DFT results

formula  space group  system  functional  remark  result  expt.
scheelite-type YVO4  I41/a  -2.4% biaxial strain in the (100) plane  GGA-PBEsol  doubtful  directionally averaged hole effective mass (harmonic mean) 1.899 m0  -
mercury selenide  R3m, #160  in the unit cell of CdSe  B3LYP  doubtful: the k-mesh, or the interpolation on it, may be too coarse  computed energy band gap 0.37 eV  unstrained HgSe (F-43m): band gap 0.0 eV (zero-gap material)
ordered Cd0.25Zn0.75S0.75Se0.25  Pmm2, #25  -  DFT-LDA  -  directionally averaged hole effective mass (harmonic mean) 0.327 m0  -
Ba2VO3H  Immm, #71  at a pressure of 12 GPa  HSE  -  net magnetic moment μ 0.00 μB per atom  -
ordered Sn0.2Ge0.8Se  C2/m, #12  -0.5% [100] uniaxial strain  r²SCAN  -  ΔE vs. the undeformed cell 0.172 meV atom⁻¹; applied uniaxial stress (σ > 0 for tension) -0.382 GPa  -
FeCoZn  P63/mmc, #194  -  r²SCAN  -  DOS within ~0.2 eV of EF 0.852 states/eV per atom; spin polarization P close to the Fermi level -59.46 %; maximum local spin moment 2.829 μ_B  -
Be3Cd3SeTe5  P3m1  -  r²SCAN  -  formation enthalpy -0.48 eV per atom  -
Ti3Pb  Cmcm, #63  -  r²SCAN  -  formation enthalpy -0.13 eV per atom  -
magnesium hafnate  R-3, #148  -  r2SCANh  -  computed minimum direct band gap 6.590 eV  -
Ca2Ni2Cu  Immm, #71  -  rMS-RPBEl  -  DOS within ~0.2 eV of EF 0.477 states/eV per atom  -
AsS2  C2/m, #12  -  HSE06+D3  -  minimum first-shell distance around S 2.051 Å; longest S bond length in the first coordination shell 2.217 Å  -
CsAs4N3O6  P6/mmm, #191  [1-100]–[11-20] shear strain: +3.6%  HSE  -  computed minimum direct band gap 4.454 eV; ΔE vs. the undeformed cell 2.869 meV atom⁻¹; shear stress component 1.419 GPa  -
NiRuCu3  Imm2, #44  -  r²SCAN  -  formation enthalpy 0.14 eV per atom  -
Fe2PdNi5  Pbam, #55  -0.5% isotropic strain within the (001) plane  GGA-PBEsol  -  average volume per atom 11.2 Å³ per atom  -
Zr2Pt6B  Fm-3m, #225  -  vdW-DF3-opt1  without LO-TO splitting  ω_max(Γ) 497 1/cm  -
Cd3SnO  Pm-3m, #221  -  SevenNet-0 (machine-learned potential)  -  formation enthalpy -0.20 eV per atom  -
hafnium diarsenide  Pnma, #62  -  HSE  -  DOS within ~0.4 eV of EF 0.089 states/eV per atom  -
PdSi2  Fm-3m, #225  -  GGA-PBEsol  -  DOS within ~0.2 eV of EF 0.307 states/eV per atom; Fermi-surface average of vF 7.869 10⁵ m/s; structural energy difference relative to the C2/m form -7.14 meV atom⁻¹  -
FeCo4Ni3  Pmm2  -  AM05  -  net magnetic moment μ 1.35 μB per atom  -
ordered Mg0.8Cd0.2S0.6Se0.4  R3m, #160  -  PET-MAD-S 1.6 (machine-learned potential)  -  bulk modulus B0 74 GPa  -
ordered Cd0.6Zn0.4Te  I-4m2, #119  -  DFT-LDA  -  Voigt–Reuss–Hill shear modulus 16.53 GPa; E_Hill 45.04 GPa; elastic stiffness coefficient c11 81.85 GPa; elastic stiffness coefficient c12 33.02 GPa; elastic stiffness coefficient c13 47.60 GPa  -
LiH3O2  C2/m, #12  +0.75% isotropic strain within the (001) plane  r2SCAN+D4  -  directionally averaged hole effective mass (harmonic mean) 3.421 m0  -
VPd6In  P4/mmm, #123  at a pressure of 5 GPa  WC  -  net magnetic moment μ 0.06 μB per atom  -
Ta2RuPt  Cmmm, #65  -  OFR2  doubtful: it includes the strain energy of another functional's geometry  formation enthalpy -0.48 eV per atom  -
Ta6V2Pd  Immm, #71  +1% [010] uniaxial strain  BEEF-vdW  -  average volume per atom 17.0 Å³ per atom  -
NbNi2Zn3  P4/mmm, #123  -  HSE  -  DOS within ~0.2 eV of EF 0.361 states/eV per atom  -
Ti2RhCu3Al2  P3m1  -  PET-OMat-S (machine-learned potential)  -  formation enthalpy -0.40 eV per atom  -
Fr2SnH6  P-3m1, #164  -  HSE  -  bulk modulus B0 13 GPa  -
Ni5AgIn9  P31m, #157  +2% isotropic strain within the (0001) plane  MACE-MPA-0 (machine-learned potential)  -  ΔE vs. the undeformed cell 7.098 meV atom⁻¹; average in-plane stress (tensile positive) 2.887 GPa  -
C15H15N3O2  P-1, #2  at a pressure of 1 GPa  HSE06+D3(BJ)  -  electron effective mass m* 2.95 m0  -
Fe5Ir4  I4/mmm  +1.2% shear strain between [110] and [001]  HSE  not the ground state  DOS within ~0.2 eV of EF 0.417 states/eV per atom; spin polarization P close to the Fermi level 9.25 %; maximum local spin moment 3.251 μ_B  -
Ca2HfS4  Pbam, #55  in the unit cell of Sr2HfS4  GGA-PBEsol  -  electron effective mass m* 0.54 m0  -